First-principles data

| formula | space group | method | formation energy from the elements [eV/atom] |
|---|---|---|---|
| Ta2Ni3Ge | P63/mmc, No. 194 | DFT (r2SCAN) | -0.36 |
| Mg2P2Se6 | R-3, No. 148 | r²SCAN+rVV10 | -0.73 |